Compound	Symmetry	System	Theory	Remark	Result	observed
In4NP2As	No. 160	-	PET-MAD-S 1.6 (machine-learned potential)	-	atomic volume 23.6 Å^3/atom	-
Sn3Eu	No. 123	-	r²SCAN	-	near-Fermi-level density of states (DOS, window half-width ≈ 0.4 eV) 0.735 states/eV per atom; largest local spin magnetic moment μ_spin 6.824 μB	-
PbGaIn10	No. 5	-	PET-OMAD-S (machine-learned potential)	without LO-TO splitting	ω_max(Γ) 120 cm-1	-
Pb3S2Se	No. 71	-	PBEsol	-	calculated Eg (direct) 0.164 eV	-
wurtzite boron phosphide	-	uniaxial [11-20] strain of -3%	PBE	-	unit-cell parameter a 3.185 Å; unit-cell parameter c 5.310 Å; theoretical density 3.029 g/cm3; nearest-neighbor distance averaged over all atoms 1.935 Å; shortest B–neighbor distance in the first coordination shell 1.935 Å; distance from boron to the furthest atom in its first coordination sphere 1.980 Å	unstrained BP (sphalerite, F-43m): density = 2.97 g/cm³ (theoretical (X-ray) density)
MgZnSc4O8	F-43m	-	SevenNet-0 (machine-learned potential)	-	lowest optical phonon frequency at Γ (imaginary shown as negative) 118.2 cm-1	-
Cu2AgBr3	No. 63	-	MACE-MPA-0 (machine-learned potential)	without LO-TO splitting	ω_max(Γ) 207 cm-1	-
Na4H3F	No. 221	-	rev-vdW-DF2	-	calculated energy gap 3.98 eV	-